DFT results

formation of CH3C(CH2)(CH3)NH2* and H* from (CH3)3CNH2* on the Ru(0001) slab with Cp preadsorbed at a surface density of 1.9 nm⁻², cell cross-section 1.59 nm^2
functional: optB88-vdW//rev-vdW-DF2
remark: the same calculation in rev-vdW-DF2 missed its lab check on clean surfaces' barriers; any barrier to entering the layer is left out
transition-state energy relative to the gas-phase reactant: -0.38 eV

H elimination from adsorbed SiH2I2 to adsorbed SiHI2 on Si-terminated RhSi(011) (MnP-type, lattice axes b < a < c) carrying 10.1 F/nm², cell cross-section 1.58 nm^2
functional: RPBE//rev-vdW-DF2
remark: the layer has a lower arrangement that the search missed; the barrier may be too high, as the path starts above the reactants' lowest state; the surface itself rearranges; counts from the reactant's rearranged layer; the top may be too high, as its layer is in a higher form than the reactant's; may include a further rebuilding of the surface
transition-state energy relative to the gas-phase reactant: 2.41 eV